{"formula": "Au2GaAl6", "sg": "#71", "xc": "r²SCAN", "average interband ε₂ between 800 and 2500 nm": 23}
{"formula": "HfZrBi", "sg": "#107", "xc": "r²SCAN", "average interband ε₂ between 800 and 2500 nm": 26}
{"formula": "Y4ScRu5", "sg": "#123", "xc": "r²SCAN", "average interband ε₂ between 800 and 2500 nm": 10}
{"formula": "Nb2CSb2", "sg": "#166", "xc": "r2SCAN+rVV10", "average interband ε₂ between 800 and 2500 nm": 30}
{"formula": "Y2Cu5Al5", "sg": "#47", "xc": "r²SCAN", "average interband ε₂ between 800 and 2500 nm": 19}
{"formula": "Ir2ZnB", "sg": "#194", "xc": "r²SCAN", "average interband ε₂ between 800 and 2500 nm": 17}
{"formula": "YZr2Cu6", "sg": "#191", "xc": "r²SCAN", "average interband ε₂ between 800 and 2500 nm": 52}
{"formula": "ZrPS", "sg": "#129", "xc": "r²SCAN", "average interband ε₂ between 800 and 2500 nm": 11}
{"formula": "SrGa3Ge", "sg": "I4mm", "xc": "r²SCAN", "average interband ε₂ between 800 and 2500 nm": 32}
{"formula": "Y2IrInC", "sg": "#123", "xc": "r²SCAN", "average interband ε₂ between 800 and 2500 nm": 25}
{"formula": "TaW", "sg": "#67", "xc": "r²SCAN", "average interband ε₂ between 800 and 2500 nm": 30}
{"formula": "MgRh2Ga4", "sg": "#136", "xc": "r²SCAN", "average interband ε₂ between 800 and 2500 nm": 25}
{"formula": "InNbTe2", "sg": "#187", "xc": "r2SCAN+rVV10", "average interband ε₂ between 800 and 2500 nm": 22}
{"formula": "Sc3Pt7Si4", "sg": "#12", "xc": "r²SCAN", "average interband ε₂ between 800 and 2500 nm": 33}
{"formula": "Ti2MnFe3", "sg": "P63/mmc", "xc": "r²SCAN", "average interband ε₂ between 800 and 2500 nm": 47}
{"formula": "LaPdZn3", "sg": "#194", "xc": "r²SCAN", "average interband ε₂ between 800 and 2500 nm": 46}